Calculated properties

compound & space group & system & theory & remark & result \\
\hline
cyclo[CH$_2$CH$_2$CH$_2$CH$_2$CH$_2$CH$_2$CHCH]* + * → cyclo[CH$_2$CH$_2$CH$_2$CHCH$_2$CH$_2$CHCH]* + H* over Rh(111) & - & - & rev-vdW-DF2 & not checked against measurements & ΔE$_{rxn}$ (species adsorbed separately) 0.22 eV \\
W(110)/monoclinic HfO$_2$(010)/W(110) with an excess of 5.6 O atoms nm⁻² & - & O atom (bonded to 1 Al at 1.89 Å, 1 W at 2.01 Å and 1 Hf at 2.09 Å; bonded to the added Al; 2.0 Å into the monoclinic HfO2(010) from the electrode's outer plane) at Al on Hf's site (3.0 Å into the monoclinic HfO2(010) from the electrode's outer plane) in a stack & r²SCAN ΔSCF & atoms' shifts narrowly missed their lab check; one small model of the interface; the oxide's binding energies are probably too high & O 1s binding energy relative to the Fermi level, calibrated to one measured line 530.09 eV \\
Lu-doped anatase TiO$_2$ with 2 Lu substituting for Ti and 1 oxygen vacancy per 16 formula units & - & minimum-energy configuration among those examined, at zero applied stress & LDA & the same calculation in r2SCAN+rVV10 missed its lab check; the rutile cell can't hold a distortion that may lower it; these methods wrongly put other TiO2 phases below rutile & ΔE$_{tot}$ w.r.t. the rutile-type phase -19.8 meV per formula unit \\
3C-SiC & F-43m & interstitial Mo & HSE06 & a lower state may be missing; this method missed its lab check on levels & zero-phonon line for electron capture in charge state +2 1.39 eV; Franck–Condon shift for electron capture at charge +2 0.75 eV; mean phonon energy of the q → q − 1 electron-capture transition with q = +2 57 meV; lower-bound Huang-Rhys factor for capture of an electron by the defect with charge +2 13.2; classical barrier for electron capture by multiphonon emission at a center of charge +2 0.14 eV; vertical emission energy for radiative electron capture by the +2 state 0.65 eV \\
titanium at the coincidence-lattice interface of copper (111) with the nitrogen-terminated (111) face of TiN & - & area per solute 0.66 nm², supercell with 4:3 surface cells, rotation angle 30°, in-plane strains in TiN of -2.4% and -2.4% & RPBE & not checked against measurements; an idealized interface, with no sites tried inside the TiN; the two sides sheared, so it depends on the coverage & E$_{seg}$ at the most favorable segregation site, relative to a substitutional site in bulk Cu (negative if bound) -2.73 eV \\
(110) face of bare molybdenum & - & ordered monolayer of the carboxylic acid C12H24O2 (R-COOH → RCOO* + ½ H2, R = undecyl) & rev-vdW-DF2 & not checked against measurements; a small difference, which magnifies errors; at one density or more, a carboxylate has bent over, and binds through its carbon too & reaction energy per additional molecule as coverage goes from 3.58 to 4.09 nm⁻² (negative if favourable) -2.6 eV; reaction energy per additional molecule as coverage goes from 4.09 to 4.77 nm⁻² (negative if favourable) -3.2 eV \\
AlN(10-10), with one F on each top Al and one H on each top N, after adsorbing 6.5 HF per nm² & - & A = 0.93 nm² per surface cell & r²SCAN+rVV10 & a rebuilt layer, which a real surface needn't reach; from a provisional projection & average H–N ICOHP of added H bonded to 1 N -9.18 eV; mean H-N bond order (ICOBI) for added H bonded to 1 N 0.83 \\
Ge_ad on free-standing ML 2H-WSe$_2$ & - & - & HSE06 & not checked against measurements & binding energy of the free neutral atom to the sheet (positive if bound) 0.74 eV \\
amorphous In-Ga-Zn oxide (In:Ga:Zn = 5:1:3) & - & O atom (bonded to 3 In and 1 Zn; to 3 In without the defect; 3.92 Å from the defect) at an O vacancy (charge 0; the missing O was bonded to 2 In, 1 Ga and 1 Zn; nearest metals Ga at 1.8 Å, In at 2.1 Å, In at 2.1 Å, Zn at 2.5 Å and Ga at 3.5 Å) & r2SCAN & not checked against measurements; a learned potential made the glass; with the core hole its sign may differ & initial-state O 1s core-level binding energy shift relative to the O average in the defect-free film -0.55 eV; initial-state O 1s core-level binding energy shift relative to the same atom in the defect-free structure 0.25 eV \\
CoSi2 & Fm-3m & interstitial B & RPBE & not checked against measurements & defect formation energy relative to the lowest-energy B site at the Co-rich limit where a native defect becomes spontaneous 1.36 eV; defect formation energy relative to the lowest-energy B site at the Si-rich limit where a native defect becomes spontaneous 2.27 eV; defect formation energy relative to the lowest-energy B site, with chemical potentials halfway between their extremes 1.82 eV \\
gaseous Rh(CO)(N2) & - & name: carbonyl(dinitrogen)rhodium & CCSD(T)//ωB97X-D3(BJ) & not checked against measurements; a large triples correction & electron affinity E(optimized neutral) − E(optimized anion) 1.70 eV \\
cleavage of the In–N bond by aqueous OH⁻ in the In(OH)F(H$_2$O)-NHIn(OH)$_2$(H$_2$O) cluster model of InN & - & extra explicit H2O: 3, etchant: 1 mol/L, reaction type: hydrolysis & LC-ωPBE-D3(BJ)/SMD//B3LYP-D4 & this method missed its lab check; the change with temperature is unreliable; the metal has fewer neighbors than in many solids, so may react far more easily than its film; the metal may hold too few waters; ωB97M-V's barriers on metals are below measured ones; forms with a further bridge, which can be much lower, were left out & log10 of the pseudo-first-order Eyring rate constant per bond in s⁻¹ at 80 °C and 1 mol/L etchant 3.5 \\
GaN & P63mc & interstitial Li at the threading edge (a-type) dislocation, Burgers vector 1/3⟨11-20⟩, line along [0001], glide plane (1-100), core structure: 5/7 ring, one defect per 10.4 Å of line & HSE06 on r²SCAN geometries & not checked against measurements & equilibrium charge state q at the dislocation core for E$_F$ = E$_{VBM}$ + 51% of E$_g$ 1 e; thermodynamically stable defect charge state in bulk, E$_F$ at 51% of the band gap above the VBM 1 e; ε(+1/0) − E$_{VBM}$,bulk at the core 1.79 eV; ε(0/-1) − E$_{VBM}$,bulk at the core 2.27 eV \\
low-density a-InGaZnO$_4$ (ρ = 5.53 g/cm³) & - & O atom (bonded to 1 Ga and 3 Zn; 3.52 Å from the defect) at interstitial H (charge +1; as a hydroxyl; nearest metals Zn at 2.5 Å, Ga at 2.5 Å, Zn at 2.5 Å, Ga at 2.7 Å and Zn at 3.0 Å) & LAK on r²SCAN geometries & such values missed their lab check; a learned potential made the glass & electric quadrupole coupling constant C_Q of the O-17 nucleus -1.86 MHz \\
GeH$_2$ adsorbed on the α-cristobalite SiO$_2$ (101) surface (4.9 single silanols nm⁻²) & - & coverage 0.61 × 10¹⁴ cm⁻², molecular state & r²SCAN+rVV10 & at best metastable, as a reacted form is lower in r2SCAN+rVV10 & deformation energy of the surface 0.31 eV; adsorbate contribution to the deformation energy 0.03 eV; interaction energy between the deformed adsorbate and the deformed surface -1.33 eV; ΔE$_c$,nl on adsorption (nonlocal dispersion term) -0.14 eV; ΔZPE_ads 0.11 eV; highest harmonic ν̃ of the adsorbate 1980 1/cm \\
initially bare RuO$_2$(110) after substitution of 7.7 O per nm², each by 2 Cl & - & A = 1.18 nm² per surface cell & r²SCAN+rVV10 & a rebuilt layer, which a real surface needn't reach; from a provisional projection; its electronic state is in doubt & average Cl–Ru ICOHP of added Cl bonded to 2 Ru -2.87 eV; mean Cl-Ru bond order (ICOBI) for added Cl bonded to 2 Ru 0.45 \\
solid Ru(C12H21O)(C5Me5) (C12H21O has SMILES C=C(C=C([O-])C(C)(C)C)C(C)(C)C) & - & crystallizing as discrete molecules in P212121, with Z = 4 for the primitive cell & r²SCAN-D4//rev-vdW-DF2 & the same calculation in rev-vdW-DF2 missed its lab check on differences between like compounds & static sublimation energy without vibrational contributions 107.6 kJ mol⁻¹; enthalpy of sublimation at 298 K, estimated as the static sublimation energy minus 2RT 102.7 kJ mol⁻¹; D4 London dispersion contribution to the sublimation energy (no vibrations) 78.7 kJ mol⁻¹ \\
SbCl3 adsorbed on bare Cu(111) & - & coverage 1.14 per nm², reacted: split into Sb (on Cu) and 3 × Cl (on Cu), 3 Sb-Cl bonds opened & r²SCAN+rVV10 & this method missed its lab check; other products may be lower & ΔE$_{ads}$, reactive, from the gas phase (exothermic < 0) -4.02 eV \\
tetragonal SnO$_2$ (P42/mnm) with 6.25% of the Sn atoms replaced by Hf (1.7×10²¹ cm⁻³) & - & non-SOC calculation, ordered array of neutral impurities, host at its undoped r2SCAN lattice constants & LAK on r²SCAN geometries & not checked against measurements & mean position above E$_v$ of the Hf d level in the conduction band 5.20 eV; lower edge of the resonant Hf d level in the CB with respect to the VBM 4.94 eV; energy above the valence band edge of the top of the Hf d level in the conduction band 5.67 eV; fractional occupancy f of the Hf d resonance in the conduction band 0.0 %; Hf character of the Hf d level in the conduction band 41 % \\
Si & Fd-3m & Te on Si's site at the intrinsic stacking fault on (111), charge 0 & r²SCAN (VASP) & not checked against measurements & E$_{seg}$ at the site nearest the fault plane, negative for binding -0.165 eV; change in fault energy per 1% of sites, estimated for a dilute random solid solution -2.2 mJ/m² \\
rutile-type TiO$_2$ with 2 Sn substituted for Ti per 8 formula units & - & disorder modeled by one unstressed quasirandom cell, P1 space group, ideal rutile frame with b ≥ a & PBEsol on r²SCAN+rVV10 geometries & not checked against measurements & average BEC of O along a -2.80 e; avg. O Born effective charge (BEC, bb component) -2.80 e; mean O Born charge Z* parallel to the c axis -3.33 e \\
CaPt2Ge2 & P4/nmm & r2SCAN structure & PBEsol & - & ρ₀λ product along a (constant mean free path approximation) 9.37 ×10⁻¹⁶ Ω m²; (ρ₀λ)_c, constant mean free path 84.9 ×10⁻¹⁶ Ω m²; ρλ product (constant mean free path, from the direction-averaged conductivity) 13.3 ×10⁻¹⁶ Ω m² \\
gas-phase reaction VO(OiPr)3 → V(OiPr)3 + O & - & - & PBE0-D3(BJ) & not checked against measurements; the functionals disagree widely & BDE_298 576.7 kJ mol⁻¹; entropy change of the reaction at 298 K and 1 bar 196 J/(mol K) \\
heavily doped Ge (Fd-3m) with C substituting for 0.463% of the host atoms (2.0×10²⁰ cm⁻³) & - & periodically repeated neutral dopants, lattice constants fixed at the undoped r2SCAN values, no SOC, L-point conduction band edge & TASK on r²SCAN geometries & not checked against measurements & free carriers per dopant in the host bands 0.00 \\